Computed values

Pt-Ag compound PtAg₁₅ (P6̄m2)
functional: EAM (force field)
bulk modulus: 101 GPa

Hf₃Zr₂VN₆ (hafnium zirconium vanadium nitride) (P3m1), +1% (0001) biaxial strain
functional: r2SCAN+D3(BJ)
density of states within about 0.4 eV of the Fermi energy: 0.408 states/eV per atom
elastic strain energy: 4.359 meV atom⁻¹
avg. in-plane stress (+ = tension): 5.845 GPa

Zr₆PdSe₂ (zirconium palladium selenide) (P6̄2m)
functional: r²SCAN
density of states within about 0.2 eV of the Fermi energy: 0.516 states/eV per atom
VRH shear modulus G: 60.88 GPa
E_Hill: 157.4 GPa
c11: 205.5 GPa
c12: 85.36 GPa
c13: 91.30 GPa

ZnSe (zinc selenide) (P6₃mc), initial symmetry P63mc, configuration 1
functional: HSE
calculated minimum direct band gap: 2.460 eV
experiment: ZnSe (cubic, F-43m): band gap 2.8 eV